PET-OMat-S (machine-learned potential) predicts that ordered In₀.₂Ga₀.₆Al₀.₂N (R3m) (ε_biax = +0.8% in the (0001) plane) has a ΔE vs. the undeformed cell of 1.741 meV atom⁻¹ and a ⟨σ∥⟩ (tension positive) of 2.789 GPa.
LDA predicts that Ni₂CoPtSi₂ (P4mm) (constrained to the PtPdNi₂Si₂ lattice) has a near-Fermi-level density of states (DOS, window half-width ≈ 0.2 eV) of 0.626 states/eV per atom, a degree of spin polarisation around EF of -17.94 % and a maximum local spin moment of 0.161 Bohr magnetons.
HISS predicts that Al₆RuTi (P4/mmm) (remark: without LO-TO splitting) has a highest phonon wavenumber at q = 0 (without LO–TO splitting) of 396 cm^-1.
PBEsol predicts that half-Heusler FeTaSb (ε_biax = +2.4% in the (111) plane) has a mean atomic volume of 17.5 Å³ per atom.
PBEsol+DMFT gives ZnRh₄Mg₂Si (P4/mmm) a largest lasting magnetic moment of any d shell in the paramagnetic regime of 0.040 Bohr magnetons, a largest instantaneous d-electron local moment of 1.060 Bohr magnetons and a quasiparticle mass enhancement factor m*/mb of 1.100.
PBEsol on HSE06 bands+SOC predicts that ordered In₀.₂₅Al₀.₇₅N (Pm) (ε_biax = +1% in the (010) plane) has a one-third of the trace of the electron mobility tensor at 300 K of 701.9 cm² V⁻¹ s⁻¹, an average electron mobility μe parallel to the strain plane at 300 K of 688.0 cm² V⁻¹ s⁻¹, an electron mobility perpendicular to the strained plane at 300 K of 729.8 cm² V⁻¹ s⁻¹, an isotropically averaged hole mobility (T = 300 K) of 46.31 cm² V⁻¹ s⁻¹, an average hole mobility in the strained plane at 300 K of 14.71 cm² V⁻¹ s⁻¹ and a hole mobility perpendicular to the strained plane at 300 K of 109.5 cm² V⁻¹ s⁻¹.
HSE06 predicts that InAgAu₂ (P4/mmm) has a mean atomic volume of 18.5 Å³ per atom.
HSE06 gives Ti₂Ge (I4/mcm) a mean atomic volume of 16.0 Å³ per atom.
HSE06 gives FeCu₂Cl₄ (I4̄2m) a calculated Eg of 2.94 eV.
HSE06 predicts that Ru₆WNbSi₄ (I4/mmm) (uniaxial strain ∥ [001]: +0.5%) has a mean atomic volume of 13.1 Å³ per atom.
DD-RSH-CAM predicts that RbKPtF6 (P312) has a calculated Eg of 10.38 eV.
PBEsol gives Cu₂Au₂ZrScMg₂ (P4̄m2) an elastic stiffness constant C33 of 139.8 GPa, an elastic stiffness constant C44 of 54.44 GPa, a Voigt-Reuss-Hill Poisson ratio ν_VRH of 0.346, an isotropic aggregate VP of 4.279 km s⁻¹, an isotropic aggregate VS of 2.078 km s⁻¹ and a θD from the mean sound velocity of 270.2 K.